* Sn₃CaS₄ (space group R3̄m): r²SCAN (remark: without LO-TO splitting) maximum zone-center phonon frequency (no LO-TO splitting) 263 cm-1